Within HSE06 hybrid DFT, Sr4Bi2O (I4mm) is found to have a computed band gap E_g of 1.4 eV. TiGa3(001) (I4/mmm) deposited on HoN(100) (Fm-3m) was studied in r2SCAN+rVV10 (remark: this method failed a lab check: work of separation), where its work of separation equals 1.45 J m⁻².